[r²SCAN+rVV10] TaS₂(0001)/Pd₂Si(0001) interface: work of interfacial separation = 1.59 J m-2, minimum interfacial distance = 2.26 angstrom, contact potential across the interface = 1.39 eV
[r²SCAN+rVV10 with HSE06 band edges] Pt(001) on B2O3(01−11) (trigonal boria structure): n-SBH = 4.05 eV
[r²SCAN+rVV10] TiSi₂(001) (Fddd)/Nb₄AlC₃(0001) interface: work of interfacial separation = 4.35 J m-2, minimum interfacial distance = 2.55 angstrom, contact potential across the interface = -1.02 eV
[r²SCAN+rVV10] ZnGeAs₂(110)/CuBr(110) interface: work of separation (WoS) = 0.85 J m-2, minimum distance across the interface = 2.28 angstrom, interfacial dipole step Δ_dip = -0.11 eV
[r²SCAN+rVV10 with HSE06 band edges] MoS2 on ZrS2 (remark: this method failed a lab check: barrier for holes): VBO (ZrS₂ relative to MoS₂) = -0.745 eV
[r²SCAN+rVV10] Fm-3m PtSn2(111) on R-3m RbErO2(10-14): minimum interfacial distance = 2.15 angstrom, interface dipole (ID) = 2.52 eV
[r²SCAN+rVV10 with HSE06 band edges] InGaZnO₄(11-20)/GeSe(100) interface: VBO (InGaZnO₄ relative to GeSe) = -2.38 eV, CBO (InGaZnO₄ relative to GeSe) = -0.73 eV
[r²SCAN with HSE06 band edges] crystalline Ta₃NbC₄–a-ZrO₂ interface, with 4.5 O/nm² at the interface (remark: a learned potential made the glass; doubtful): p-SBH = 4.08 eV
[r²SCAN with HSE06 band edges] crystalline HfNbN₂–a-HfO₂ interface (remark: a learned potential made the glass; doubtful): p-SBH = 3.63 eV
[r²SCAN+rVV10] TiSi₂(010) (Cmcm)/FeAl₆(111) interface: work of interfacial separation = 2.96 J m-2, minimum interfacial distance = 2.51 angstrom, contact potential across the interface = -0.08 eV
[r2SCAN] La on a 4H-SiC(0001) substrate: interface energy per unit area = 1.00 J m-2
[r²SCAN with HSE06 band edges] TiCr₂ on a BeTe(110) substrate (remark: this method failed its lab check): n-SBH = 1.27 eV, p-SBH = 1.14 eV
[r²SCAN+rVV10 with HSE06 band edges] F-43m GaSb(100) on I-42m Cu2ZnSiTe4(001): VBO (GaSb relative to Cu₂ZnSiTe₄) = 0.94 eV, CBO (GaSb relative to Cu₂ZnSiTe₄) = 0.67 eV
[HSE06 with spin–orbit coupling] GaAs/GaAs0.875P0.125 on GaAs(110): CBO (GaAs₀.₈₇₅P₀.₁₂₅ relative to GaAs) = 0.047 eV, VBO (GaAs relative to GaAs₀.₈₇₅P₀.₁₂₅) = 0.035 eV, theoretical bandgap of GaAs = 1.304 eV, theoretical bandgap of GaAs₀.₈₇₅P₀.₁₂₅ = 1.387 eV
[r²SCAN+rVV10 with HSE06 band edges] Si(100)/Na₂HgO₂(001) interface: VBO (Si relative to Na₂HgO₂) = 1.28 eV, CBO (Si relative to Na₂HgO₂) = -0.39 eV
[HSE06 with spin–orbit coupling] interface of Mg₀.₁₂₅Cd₀.₀₆₂₅Zn₀.₈₁₂₅O with Mg₀.₀₆₂₅Zn₀.₉₃₇₅O grown on Mg₀.₀₆₂₅Zn₀.₉₃₇₅O(0001) (remark: this method failed a lab check: barrier for holes): VBO (Mg₀.₁₂₅Cd₀.₀₆₂₅Zn₀.₈₁₂₅O relative to Mg₀.₀₆₂₅Zn₀.₉₃₇₅O) = -0.013 eV
[r2SCAN] Gd₃Si₅ on a diamond(001) substrate: interface energy per unit area = 3.81 J m-2
[r²SCAN+rVV10 with HSE06 band edges] cubic CdS(110)/AlGaAs₂(100) [zincblende (110)] interface (remark: not checked against measurements): VBO (CdS relative to AlGaAs₂) = -1.33 eV, CBO (CdS relative to AlGaAs₂) = -0.97 eV
[r2SCAN] Cu₃Mn–a-HfO₂ interface (remark: a learned potential made the glass; this method failed a lab check: effective work function on HfO₂): effective workfunction Φ_eff = 3.898 eV
[r²SCAN+rVV10] Cu(100)/BaWO₄(001) interface: minimum interfacial distance = 2.10 angstrom, interface dipole (ID) = 1.21 eV
[r2SCAN] HfIr3 on GaN(0001): interface energy per unit area = 1.13 J m-2
[r²SCAN with hybrid band edges] amorphous AlN on Ga2AsP (remark: a learned potential made the glass; this method failed its lab check): conduction band offset (AlN relative to Ga₂AsP) = 0.539 eV, valence band offset (hole barrier) = 1.284 eV
[r²SCAN+rVV10] Rb₂PtS₂(011)/Ca₃WO₆(001) interface: work of interfacial separation = 0.53 J m-2, minimum interfacial distance = 2.82 angstrom, interface dipole (ID) = -0.93 eV
[r²SCAN+rVV10 with HSE06 band edges] Au(111)/ScPO₄(100): n-SBH = 2.56 eV
[r²SCAN with HSE06 band edges] ScSi on a CdSe(000-1) substrate (remark: this method failed a lab check: a barrier's change between two contacts on one III–V crystal; this method failed a lab check: a barrier's change between two nitrides or other such compounds on Si or Ge): n-SBH = -0.15 eV, p-SBH = 1.56 eV
[dielectric-dependent PBE0] a-Ge₀.₆Mg₀.₄O₁.₆–GaN interface (remark: a learned potential made the glass): theoretical energy gap of the insulator = 6.102 eV
[r²SCAN+rVV10] NbGa₃(112)/Sr₂B₂O₅(001) interface: minimum interfacial distance = 2.11 angstrom, interface dipole (ID) = 1.96 eV
[r²SCAN+rVV10] BeO(10-10)/Mo₂N(100) interface (remark: this method missed its lab check): film's static dielectric constant along the surface normal = 6.71
[r2SCAN] Si(001)/TiN(001) heterointerface with In atoms occupying Si sites, 1.35×10¹⁴ per cm² (remark: an idealized interface; this method failed its lab check): energy change on moving the impurity from bulk silicon to the interface = -1.70 eV, change in n-type Schottky barrier height (doped − undoped) = 0.10 eV
[r²SCAN+rVV10 with HSE06 band edges] HfS₂/WSe₂ van der Waals heterostructure (remark: this method failed a lab check: barrier for holes): VBO (WSe₂ relative to HfS₂) = 1.611 eV
[r2SCAN] TaCo₂Ga on an AlN(000-1) substrate: interface energy per unit area = 2.79 J m-2
[r²SCAN with HSE06 band edges] Ti₂AlC on an AlGaN₂(000-1) substrate (remark: this method failed its lab check): n-SBH = -0.02 eV, p-SBH = 4.20 eV